Ag1 La2 Mg1 (space group P4/mmm) was studied in r2SCAN meta-GGA, where its D(E_F) equals 1.01 per eV per atom. Ag2 Au1 In1 (space group I-4m2) was studied in r2SCAN meta-GGA, where its D(E_F) equals 0.27 per eV per atom. Al3 Mg1 Zn2 (space group Immm) was studied in r2SCAN meta-GGA, where its D(E_F) equals 0.30 per eV per atom. Ga1 Ni4 Sc5 (space group P4/mmm) was studied in r2SCAN meta-GGA, where its D(E_F) equals 0.63 per eV per atom. Au2 Ca1 Ge2 (space group I4/mmm) was studied in r2SCAN meta-GGA, where its D(E_F) equals 0.28 per eV per atom. Ni5Si3 (space group C2/c) was studied in r2SCAN meta-GGA, where its D(E_F) equals 0.49 per eV per atom. Au1 Ca2 Pd3 Si4 (space group P-4m2) was studied in r2SCAN meta-GGA, where its D(E_F) equals 0.45 per eV per atom. Au1 Ba1 Zn1 (space group P6_3/mmc) was studied in r2SCAN meta-GGA, where its D(E_F) equals 0.71 per eV per atom. Th3Pd4 (space group R-3) was studied in r2SCAN meta-GGA, where its D(E_F) equals 0.69 per eV per atom. Within r2SCAN meta-GGA, Ni8CuB2 (space group C2/m) is found to have a D(E_F) of 0.94 per eV per atom. Within r2SCAN+rVV10, Ni1 Ta1 Te2 (space group Pmna) is found to have a D(E_F) of 0.41 per eV per atom. Within r2SCAN meta-GGA, As2 Ge1 Se3 Y6 (space group C2/m) is found to have a D(E_F) of 0.28 per eV per atom. Au1 Ba4 Br2 Ir1 (space group P2/m) was studied in r2SCAN+rVV10, where its D(E_F) equals 0.66 per eV per atom. Ga3 Ge2 La3 Zn1 (space group P-62m) was studied in r2SCAN meta-GGA, where its D(E_F) equals 0.27 per eV per atom. Al1 Pd8 Pt2 (space group C2/m) was studied in r2SCAN meta-GGA, where its D(E_F) equals 1.24 per eV per atom. As2 Cu1 Sc1 (space group I4/mmm) was studied in r2SCAN meta-GGA, where its D(E_F) equals 0.19 per eV per atom. As4 La3 Zr1 (space group Cmmm) was studied in r2SCAN+rVV10, where its D(E_F) equals 0.27 per eV per atom. Ta9 Te8 (space group P1) was studied in r2SCAN meta-GGA, where its D(E_F) equals 0.39 per eV per atom. Co1 Ga1 Y2 (space group P2_1/m) was studied in r2SCAN meta-GGA, where its D(E_F) equals 0.71 per eV per atom. Al2 Nb1 Ru3 (space group P4/mmm) was studied in r2SCAN meta-GGA, where its D(E_F) equals 0.34 per eV per atom. Within r2SCAN+rVV10, Ba4 Br2 Sn1 Te1 (space group P2/m) is found to have a D(E_F) of 0.17 per eV per atom. Nb2 Ta1 Zn1 (space group P4/mmm) was studied in r2SCAN meta-GGA, where its D(E_F) equals 0.83 per eV per atom. Within r2SCAN meta-GGA, C4 Nb6 Rh1 (space group Cmcm) is found to have a D(E_F) of 0.40 per eV per atom. Hf1 Si2 Ti1 (space group P2_1/m) was studied in r2SCAN meta-GGA, where its D(E_F) equals 0.23 per eV per atom. Ti2NiRh2 (space group Cmc21) was studied in r2SCAN meta-GGA, where its D(E_F) equals 0.55 per eV per atom. La1 Ni2 Sn2 (space group I4/mmm) was studied in r2SCAN meta-GGA, where its D(E_F) equals 0.75 per eV per atom. Within r2SCAN meta-GGA, In3 Mg1 Y2 (space group Fmmm) is found to have a D(E_F) of 0.49 per eV per atom. Co2 Mn1 Te3 (space group P2_1/m) was studied in r2SCAN+rVV10, where its D(E_F) equals 0.39 per eV per atom. V1 Zn2 (space group I4/mmm) was studied in r2SCAN meta-GGA, where its D(E_F) equals 0.31 per eV per atom. Mg3 Ni4 Sc1 (space group P4/mmm) was studied in r2SCAN meta-GGA, where its D(E_F) equals 0.44 per eV per atom. Al14 Mg13 (space group Im-3m) was studied in r2SCAN meta-GGA, where its D(E_F) equals 0.35 per eV per atom. Within r2SCAN meta-GGA, MgCu2Ga (space group Fm-3m) is found to have a D(E_F) of 0.20 per eV per atom.